formula	case	functional	remark	shortest distance from the molecule's O to the surface's Ru [Å]	shortest distance from the molecule's H to the surface's O [Å]	net Bader charge of the adsorbed molecule [e]
bare Ru(0001)	H2O adsorbed on a full inhibitor layer of methoxytrimethylsilane (bound by SiMe3(OMe) → SiC4H11O* + ½ H2; 2.5 per nm²), 1.57 nm² cell	r2SCAN+rVV10	includes a rearrangement of the surface; some of the layer's molecules broke further as it was packed	2.19	1.62	0.03